First-principles data

trigonal Ir5Co9 (space group P3m1, #156), nickel-on-iridium substitution (site 5 of 5), dopant: Ni, 20% / PBEsol / a 2.596 angstrom / unit-cell edge length c 28.18 angstrom / average distance from the dopant site to its 12 nearest neighbors 2.522 angstrom / per-atom volume change ΔV/V0 -2.115 %
hcp nickel (space group P63/mmc, #194), (10-11) slab, 3.7 Å slab / PBEsol / nearest-neighbor distance averaged over all atoms 2.364 angstrom / geometric slab thickness excluding atomic radii 2.048 angstrom / minimum nearest-neighbour distance 2.307 angstrom
tetragonal Pd5HgSe (space group P4/mmm, #123), neutral palladium vacancy defect (12-fold site), 28-atom cell, chemical potentials of the pure elements / PBEsol / formation energy 1.25 eV
Ga2TeS (space group C2/m), sheet, 1 layer / rVV10 / enthalpy of formation -0.44 eV/atom